First-principles data

Sm2BiSbO7 in C222_1 / DFT-r2SCAN / theoretical density 7.79 g/cm³ / energy above the lowest-energy combination of other phases 7 meV atom⁻¹
Tm2Te3 in Fddd / DFT-r2SCAN (remark: 4f moments left out) / net spin moment 0.00 Bohr magnetons per atom
GeSe (germanium(II) selenide) in Pmmn / r2SCAN+rVV10 / theoretical density 4.74 g/cm³ / energy above the lowest-energy combination of other phases 48 meV atom⁻¹ / atomisation energy per atom 3.58 eV/atom [measured: GeSe (Pnma): cohesive energy = 642 kJ/mol (heats of formation); GeSe (orthorhombic, Pnma): density = 5.52 g/cm³]
LiRh3Ga2 in P-3m1, compare: mixture / DFT-PBEsol / volume V from the PBE functional revised for solids (PBEsol) 12.88 Å^3/atom / formation energy calculated with the PBEsol functional -0.647 eV/atom
TaNiAs2 (tantalum nickel arsenide) in Pnma / DFT-r2SCAN / E_form -0.46 eV/atom
Ta2In in P4/nmm / r2SCAN+rVV10 / V/N 19.4 Å^3/atom
Zn3O2(CO3) in P-62m, no spin / r2SCAN+rVV10 / V/N 12.1 Å^3/atom
CaZr2ON2 in I4/mmm / DFT-r2SCAN / net spin moment 0.00 Bohr magnetons per atom
Ba2EuZn2 intermetallic in I4/mmm / DFT-r2SCAN / E_form -0.18 eV/atom
BiAs3O6 in P-1, Ge_As / derived from HSE06, and from the study of a defect (r2SCAN+rVV10, against HSE06's band edges) / impurity acceptor level depth, measured from the closest band edge 1.88 eV
diboron trioxide-I / DFT-r2SCAN / bulk modulus K 52 GPa [measured: B2O3 (amorphous): bulk modulus = 12.83 GPa (adiabatic, from measured elastic constants, Brillouin scattering)]
Pt2GaGe (platinum gallium germanide) in P2_1 / DFT-r2SCAN / theoretical density 14.13 g/cm³ / energy above the lowest-energy combination of other phases 193 meV atom⁻¹ / atomisation energy per atom 4.95 eV/atom / total DOS at the Fermi energy 0.30 per eV per atom
monoclinic RhBi2 / r2SCAN+rVV10 / E_form -0.23 eV/atom
Cs2TiCl4 (cesium titanium chloride) in C2/c / r2SCAN+U / V/N 33.0 Å^3/atom
In8Ge6O20(BO4)(PO4) in P1, (1-10) surface / DFT-r2SCAN (remark: may be polar) / specific surface energy 1.06 J m⁻²
Heusler Ir2MnAl / DFT-r2SCAN / E_form -0.75 eV/atom
PtAl3 in Cmcm, (010) surface / DFT-r2SCAN / work function φ 3.77 eV
Ho2YbN2 (holmium ytterbium nitride) in P-3m1 / DFT-HSE06 (remark: 4f levels left out) / calculated band gap E_g 0.25 eV
LiAl2V3O8 in R-3m / DFT-r2SCAN / theoretical density 4.19 g/cm³ / energy above the lowest-energy combination of other phases 25 meV atom⁻¹ / atomisation energy per atom 6.10 eV/atom
BiZn23GaCr7N32 in Cm / DFT-r2SCAN / V/N 11.5 Å^3/atom
K2CaSi4O10 in P-1 / DFT-HSE06 / calculated E_g^dir 6.31 eV
RbGaSe2 (rubidium gallium selenide) in C2/c, (130) surface / r2SCAN+rVV10 / specific surface energy 0.26 J m⁻²
TaOBr3 (tantalum oxide tribromide) in C2/m, (001) surface / r2SCAN+rVV10 / specific surface energy 0.12 J m⁻²
Y7Cu16ZnO32 in P1 / DFT-HSE06 / theoretical density 6.12 g/cm³ / energy above the lowest-energy combination of other phases 43 meV atom⁻¹
Ca3MgTe4 (calcium magnesium telluride) in R-3m / r2SCAN+rVV10 / bulk modulus K 44 GPa
HoPd2Si (holmium palladium silicide) in Pnma, (201) surface / DFT-r2SCAN / specific surface energy 1.48 J m⁻²
Nb6Hg2Zn intermetallic in I4/mmm / a learned potential, on slabs that it relaxed and DFT didn't / mean surface energy γ of the equilibrium morphology (slabs relaxed by ML force field, not by DFT) 1.74 J m⁻² / fractional contribution of the dominant facet family to the Wulff surface area, using MLFF-relaxed rather than DFT-relaxed slabs 41 % / equilibrium crystal shape (ECS) flatness (slabs relaxed by ML potential, not DFT) 1.59 / Wulff shape elongation (MLIP-relaxed slabs, no DFT relaxation) 1 / equilibrium morphology sphericity (slabs optimised by ML potential, not by DFT) 0.88
ThSnGe in Cmcm / DFT-r2SCAN / V/N 25.8 Å^3/atom
Ni4GeSi in P2_1/m, (001) surface, no spin / DFT-r2SCAN / work function φ 4.52 eV
NaY2S3 in Immm, (103) surface / DFT-r2SCAN / work function φ 2.35 eV
BaCu2O4 (barium copper oxide) in C2/m / DFT-HSE06 / calculated band gap E_g 2.87 eV
La3CBi in Pm-3m / r2SCAN+rVV10 / V/N 28.1 Å^3/atom